Simulation summary

r²SCAN predicts that Ba3HfZr2As6 [C2/m] has an average nearest-neighbor distance at the 3-coordinate As site of 2.784 angstrom.